First-principles data

Within DFT (r2SCAN), K2LiGaAs2 (Cmce) is found to have a shear modulus G of 19.7 GPa, a modulus of elasticity of 47.9 GPa, a Poisson's ratio of 0.22, a density of 3.41 g/cm³, a bulk modulus under hydrostatic loading of 27.6 GPa and an elastic anisotropy index Aᵁ of 0.66. Ir4Sn3Si (Pm) was studied in DFT (r2SCAN), where its shear modulus G equals 58.6 GPa, its modulus of elasticity equals 157 GPa, its Poisson's ratio equals 0.34, its density equals 13.2 g/cm³, its bulk modulus under hydrostatic loading equals 156 GPa and its elastic anisotropy index Aᵁ equals 1.4. Within DFT (r2SCAN), LaRuIr2Al4 (#166) is found to have a shear modulus G of 71.1 GPa, a modulus of elasticity of 181 GPa, a Poisson's ratio of 0.27, a density of 8.76 g/cm³, a bulk modulus under hydrostatic loading of 126 GPa and an elastic anisotropy index Aᵁ of 0.87. Within DFT (r2SCAN), Sr4RuO6 (#167) is found to have a shear modulus G of 55.8 GPa, a modulus of elasticity of 142 GPa, a Poisson's ratio of 0.28, a density of 5.59 g/cm³, a bulk modulus under hydrostatic loading of 105 GPa and an elastic anisotropy index Aᵁ of 0.20. Within DFT (r2SCAN), glaserite-type K3LuV2O8 is found to have a shear modulus G of 29.2 GPa, a modulus of elasticity of 73.7 GPa, a Poisson's ratio of 0.26, a density of 3.89 g/cm³, a bulk modulus under hydrostatic loading of 50.4 GPa and an elastic anisotropy index Aᵁ of 1.8. Within DFT (r2SCAN), CaPd2O4 (#88) is found to have a shear modulus G of 34.9 GPa, a modulus of elasticity of 94.4 GPa, a Poisson's ratio of 0.35, a density of 6.19 g/cm³, a bulk modulus under hydrostatic loading of 104 GPa and an elastic anisotropy index Aᵁ of 7.0. Y2GaTe (#63) was studied in r2SCAN+rVV10, where its shear modulus G equals 44.1 GPa, its modulus of elasticity equals 109 GPa, its Poisson's ratio equals 0.24, its density equals 5.94 g/cm³, its bulk modulus under hydrostatic loading equals 69.0 GPa and its elastic anisotropy index Aᵁ equals 0.59. Sc2Mg2Pd (I4/mmm) was studied in DFT (r2SCAN), where its shear modulus G equals 35.7 GPa, its modulus of elasticity equals 89.9 GPa, its Poisson's ratio equals 0.26, its density equals 3.85 g/cm³, its bulk modulus under hydrostatic loading equals 60.8 GPa and its elastic anisotropy index Aᵁ equals 0.67. Tl2Se3 (#15) was studied in r2SCAN+rVV10, where its shear modulus G equals 8.2 GPa, its modulus of elasticity equals 22.5 GPa, its Poisson's ratio equals 0.37, its density equals 7.78 g/cm³, its bulk modulus under hydrostatic loading equals 27.5 GPa and its elastic anisotropy index Aᵁ equals 4.5. Within DFT (r2SCAN), CaCuAgSi2 (#119) is found to have a shear modulus G of 51.1 GPa, a modulus of elasticity of 129 GPa, a Poisson's ratio of 0.27, a density of 5.05 g/cm³, a bulk modulus under hydrostatic loading of 91.4 GPa and an elastic anisotropy index Aᵁ of 0.16. Within DFT (r2SCAN), SrCa2LaCu (#123) is found to have a shear modulus G of 14.2 GPa, a modulus of elasticity of 35.7 GPa, a Poisson's ratio of 0.26, a density of 3.18 g/cm³, a bulk modulus under hydrostatic loading of 24.3 GPa and an elastic anisotropy index Aᵁ of 0.16. Within r2SCAN+U, weberite-type Ag2NiCrF7 (#74) is found to have a shear modulus G of 30.2 GPa, a modulus of elasticity of 81.2 GPa, a Poisson's ratio of 0.35, a density of 5.32 g/cm³, a bulk modulus under hydrostatic loading of 86.9 GPa and an elastic anisotropy index Aᵁ of 0.31. Within DFT (r2SCAN), SnMo6Se8 Chevrel phase is found to have a shear modulus G of 22.9 GPa, a modulus of elasticity of 61.3 GPa, a Poisson's ratio of 0.34, a density of 6.89 g/cm³, a bulk modulus under hydrostatic loading of 60.9 GPa and an elastic anisotropy index Aᵁ of 1.9. Within DFT (r2SCAN), HfTiSn (#189) is found to have a shear modulus G of 56.4 GPa, a modulus of elasticity of 147 GPa, a Poisson's ratio of 0.30, a density of 9.36 g/cm³, a bulk modulus under hydrostatic loading of 122 GPa and an elastic anisotropy index Aᵁ of 0.83. Within DFT (r2SCAN), Ca3Pt2Si4 (#12) is found to have a shear modulus G of 45.2 GPa, a modulus of elasticity of 115 GPa, a Poisson's ratio of 0.27, a density of 5.46 g/cm³, a bulk modulus under hydrostatic loading of 78.0 GPa and an elastic anisotropy index Aᵁ of 0.89. Within DFT (r2SCAN), DyRh4B4 (#137) is found to have a shear modulus G of 103 GPa, a modulus of elasticity of 270 GPa, a Poisson's ratio of 0.32, a density of 9.84 g/cm³, a bulk modulus under hydrostatic loading of 245 GPa and an elastic anisotropy index Aᵁ of 0.43.